[PBEsol on HSE06 geometries] monoclinic HfO2 in P21/c, interstitial Li, charge 0, spin 1/2, about C1 symmetry, nucleus: Hf with 7 O at 2.07 to 2.25 Å, 3.22 Å from the atom with the most spin (remark: hardly checked against measurements for such a metal; this charge is never the stable one; the orbital term is left out, and may be large; the isotropic part lacks core polarization): isotropic hyperfine coupling constant of ¹⁷⁷Hf = -10.1 MHz, ¹⁷⁷Hf anisotropic hyperfine parameter b (A∥ = a + 2b) = 5.34 MHz